DFT results

r²SCAN run on KCuNpS3 (Cmcm) finished: potassium phonon band centre = 101 cm^-1, copper phonon band centre = 130 cm^-1, neptunium phonon band centre = 105 cm^-1, sulfur phonon band centre = 233 cm^-1
r²SCAN+U run on BaEr2NiO5 (Immm) finished: barium phonon band centre = 98 cm^-1, erbium phonon band centre = 143 cm^-1, nickel phonon band centre = 238 cm^-1, oxygen phonon band centre = 383 cm^-1
r²SCAN+U run on monoclinic BiMnWO6 (Cc) finished: bismuth phonon band centre = 90 cm^-1, manganese phonon band centre = 274 cm^-1, tungsten phonon band centre = 178 cm^-1, oxygen phonon band centre = 425 cm^-1
r²SCAN+rVV10 run on tetragonal Y2Ti2O5Te2 (I4/mmm) finished: average phonon frequency ⟨ω⟩ = 280 cm^-1, Debye temperature from the mean phonon frequency = 537 K, max. phononic bandgap width = 26 cm^-1, zero-point energy (ZPE) = 52.1 meV per atom, mass-specific isochoric heat capacity at 298 K = 0.377 J g⁻¹ K⁻¹